Formula; Space group; Case; Method; Result
Ga2AlP2Sb; Imm2, no. 44; -; PET-MAD-S 1.6 (machine-learned potential); bulk modulus K 68 GPa
Pd5CoSi2Ge; Amm2, no. 38; -2% [100] uniaxial strain; PBEsol; "unit-cell edge length a 3.509 Å; length of lattice vector b 11.19 Å; lattice parameter c 6.264 Å; density ρ 9.717 g/cm³; mean nearest-neighbour (NN) spacing 2.385 Å; shortest Ge–neighbor distance in the first coordination shell 2.343 Å"